We ran r2SCAN on HSE06 geometries on C on O's site next to Ti on In's site in bixbyite In2O3 [Ia-3] (charge +2, spin 1/2, on the In site with 6 O at a mean 2.19 Å, about C1 symmetry, nucleus: In with 5 O at 2.13 to 2.22 Å and 1 C at 2.46 Å, 2.46 Å from the atom with the most spin) (remark: the isotropic part lacks core polarization) and found that its isotropic ¹¹⁵In hyperfine coupling a is 302 MHz and its axial ¹¹⁵In hyperfine coupling b (A∥ = a + 2b) is 26.4 MHz.